Computed values

Crystal  Symmetry  Case  Method  Result
monoclinic Ca$_2$InSbAs  P2$_1$/m  -  r²SCAN+rVV10  elastic constant C$_{46}$ 1.5 GPa
monoclinic C$_{12}$H$_8$CuN$_4$O$_2$  P2$_1$  -  r²SCAN+rVV10  in-plane m$_e$* 16 m₀; conduction-band density-of-states effective mass 4.1 m₀; conduction-band effective DOS at 300 K 2.1e+20 cm⁻³; energy of the next same-spin conduction band above the lowest conduction band 0.00 eV; energy separation to the opposite-spin conduction band minimum 1.10 eV; hole effective mass m$_h$* 12 m₀
tetragonal CrNiIr$_2$  P4/mmm  -  r2SCAN  DOS(E$_F$) (with SOC) 1.21 per eV per atom; cohesive energy per atom with spin-orbit coupling (SOC) 5.34 eV atom⁻¹
FrAg(NO3)2  C2/m  -  r2SCAN  average QTAIM atomic volume of Fr 40.5 Å3; average QTAIM atomic volume of Ag 21.1 Å3; average QTAIM atomic volume of N 5.2 Å3; average QTAIM atomic volume of O 15.0 Å3
monoclinic Fr$_2$H$_2$Po  C2/c  -  r²SCAN shifted to the HSE06 gap+SOC  calculated absorption threshold measured from the band-gap energy 0.32 eV; direct absorption onset at α = 10 μm⁻¹ 2.70 eV; coefficient of direct absorption for 589 nm light 0.00 per μm; η$_{max}$ of an ideal 0.5 μm thick solar cell (direct transitions only) 10.4 %
rhombohedral Ti$_3$VSe$_6$  R$\bar{3}$  -  HSE06  calculated E$_g$^dir 0.85 eV
CsMnPaSe4  P21/m  -  r²SCAN+rVV10  calculated energy band gap 0.7 eV
cubic Sn$_3$As$_4$  P$\bar{4}$3m  Sn-119 Mossbauer data  r²SCAN+rVV10  Sn isomer shift relative to CaSnO$_3$ or SnO$_2$ 1.85 mm/s; ΔE$_Q$(Sn) -0.13 mm/s; Sn-site V$_{zz}$ 1.58 ×10²¹ V/m²; tin electric field gradient (EFG) asymmetry parameter 0.00
trigonal ZrRu$_3$Ga$_2$  P$\bar{3}$m1  -  r2SCAN  λ at the reflectance dip 580 nm; reflectance at the local minimum of the reflection spectrum 44 %
tetragonal CaPt$_4$Si$_2$  P4$_2$/mnm  -  r2SCAN  Pt–Si nearest-neighbor distance 2.46 angstrom; Ca–Si nearest-neighbor distance 2.97 angstrom
TiCr2Pt9  P4/mmm  -  r2SCAN  chromium site moment 3.17 μB
rhombohedral Pt$_2$AuIn$_4$  R$\bar{3}$m  -  r2SCAN  DOS(E$_F$) 0.39 per eV per atom
RbSr2CoO4  Cmcm  -  r²SCAN+U  spacing between the uppermost valence band and the next one of like spin 0.00 eV
cubic LiTl$_2$ScCl$_6$  Fm$\bar{3}$m  -  r²SCAN+SOC  magnitude of the valence-band spin splitting 0.00 meV; spin-splitting parameter α of the valence band 0.00 eV Å; Δ$_{SO}$ (conduction band) 0.030 eV; conduction-band spin splitting 0.00 meV; k-linear conduction-band spin-splitting coefficient 0.00 eV Å
monoclinic Gd$_2$Re$_2$Si$_2$B  C2/m  -  r2SCAN  DOS(E$_F$) 0.49 per eV per atom
Y6GeAs5  C2/m  -  r2SCAN  number of 4d electrons per yttrium atom in filled states 1.9; number of 4s electrons per germanium atom in filled states 1.4; mean energy of the filled germanium 4s states measured from the Fermi level -7.46 eV; number of 4p electrons per germanium atom in filled states 3.2; mean energy of the filled germanium 4p states measured from the Fermi level -0.89 eV; number of 4s electrons per arsenic atom in filled states 1.5
Tl2TiBrCl5  I4mm  -  r²SCAN+rVV10  average QTAIM atomic volume of Tl 29.4 Å3; average QTAIM atomic volume of Ti 8.2 Å3; average QTAIM atomic volume of Br 30.9 Å3; average QTAIM atomic volume of Cl 27.5 Å3
triclinic RbPtF$_6$  P$\bar{1}$  -  r2SCAN  platinum site moment 0.39 μB
monoclinic Rb$_3$PaV$_2$Te$_6$  C2/m  -  r²SCAN+rVV10 shifted to the HSE06 gap  static index of refraction (electronic only) 2.56; ε$_{inf}$ 6.57; optical constant n at 589 nm 3.02; long-wavelength refractive-index anisotropy 0.290; 589 nm birefringence 0.669; direct absorption onset at α = 1 μm⁻¹ 2.05 eV
monoclinic LaRh$_2$As$_2$  C2/m  -  r2SCAN  absorptive part of the interband relative permittivity at 0.5 eV 28; absorptive part of the interband relative permittivity at 0.75 eV 27; absorptive part of the interband relative permittivity at 1 eV 24; absorptive part of the interband relative permittivity at 1.25 eV 19; absorptive part of the interband relative permittivity at 1.5 eV 19; absorptive part of the interband relative permittivity at 2 eV 14
hexagonal NaNbO$_2$  P6$_3$/mmc  -  GW (G₀W₀@r²SCAN)  calculated energy band gap 2.3 eV
monoclinic C$_4$HClN$_2$S$_2$  P2$_1$/c  -  HSE06  calculated energy band gap 2.3 eV
monoclinic CsNa$_2$(CO$_3$)$_2$  C2/m  -  r2SCAN  net magnetic moment μ 0.1 μB per atom
cubic LiHfPtIn  F$\bar{4}$3m  -  r²SCAN shifted to the HSE06 gap  static index of refraction (electronic only) 3.90; ε$_{inf}$ 15.2; optical constant n at 589 nm 5.21; direct absorption onset at α = 1 μm⁻¹ 2.28 eV; calculated absorption threshold measured from the band-gap energy 0.88 eV; direct absorption onset at α = 10 μm⁻¹ 2.30 eV